ScCrO2 (space group P2/c), (11-3) surface / DFT (r2SCAN) / γ_surf: 1.1 J m⁻²
Th2SbON (space group I-4m2), (116) facet / r2SCAN+rVV10 / γ_surf: 1.4 J m⁻²
ScPtZn2 (space group Fm-3m), (210) facet / DFT (r2SCAN) / γ_surf: 1.5 J m⁻²
Li6Nb4Mn5H30 (space group C2/m), (30-1) facet / DFT (r2SCAN) / γ_surf: 0.5 J m⁻²